Task: estimate the SevenNet-0 (machine-learned potential) result for TiVGe4 (F222, orthorhombic).
Answer: formation energy -0.33 eV per atom

Q: What does DFT (PBEsol) give for PtGa4 (Ccce, orthorhombic)?
A: The formation energy is -0.31 eV per atom.

Q: What does DFT (PBE) give for nitrogen-site sulfur (S_N) in Ga2NP (P3m1, trigonal) (1 in 9)?
A: The substitution energy is -1.23 eV.

Task: estimate the DFT (r2SCAN) result for a (0001) film of Li (about 10 Å thick, with Au for the outermost Li).
Answer: computed band gap 0.00 eV